First-principles data

[TM] sodalite-type Ca4Al6O13: formation energy from the elements = -3.05 eV atom⁻¹
[r²SCAN] CaLaZn4 [Imm2]: atomic volume = 21.6 Å3/atom
[AK13] TiIrZnAl [F-43m]: linear birefringence (e-ray index minus o-ray index) = 0.000
[WC] CaLiAs [I4/mmm] (remark: without LO-TO splitting): highest Γ-point phonon frequency = 378 cm-1